Calculated properties

* α-cristobalite SiO2(101) with 4.9 single silanols per nm², band of the torsion of OH bonded to Si (one mode per cell) at the reacting site before the step Hf-O-H* + ZrCl4 → Hf-O-ZrCl3* + HCl (earlier: HfCl4 binds at O-H and loses Cl as HCl, then H2O replaces the grafted group's Cl with OH, releasing HCl (three times)), 1.6 nm² cell: r²SCAN+rVV10 (remark: such values missed their lab check in r2SCAN+rVV10) harmonic wavenumber 814 cm-1